First-principles data

Formula; System; Functional; Remark; Activation energy of the defect's diffusivity (charge +1, 100 to 400 °C) [eV]; Log10 of the diffusivity's Arrhenius prefactor in cm²/s (charge +1, 100 to 400 °C)
hydrogen interstitial in low-density a-InGaZnO4 with a density of 5.24 g cm⁻³; 168-atom model no. 8; HISS + transition-state theory with r2SCAN prefactors; "a learned potential made the glass; the activation energy is too high, to judge by measurements"; 1.69; -1.5